Computed values

crystal & case & theory & remark & long-range migration barrier from the lowest-energy site, charge state +1 [eV] \\
\hline
interstitial H in amorphous In-Sn oxide (In:Sn = 5:1) & 155-atom sample no. 4 & DD-PBE0 & a learned potential made the glass; the activation energy is too high, to judge by measurements on In-Ga-Zn oxides & 1.52 \\
H interstitial in amorphous In-Ga-Mg-O (In:Ga:Mg = 1:1:1) & model 4 (154 atoms/cell) & HISS & a learned potential made the glass; the activation energy is too high, to judge by measurements on In-Ga-Zn oxides & 1.40 \\